DFT results

orthorhombic BaGaF5 [#19], substitutional oxygen impurity at the fluorine site (O_F), site at 0.02 0.86 0.0, multiplicity 4, Wyckoff letter a
functional: r2SCAN with HSE06 band edges
(+3/+2) level relative to the valence band maximum: 0.13 eV
(+2/+1) level relative to the valence band maximum: 1.04 eV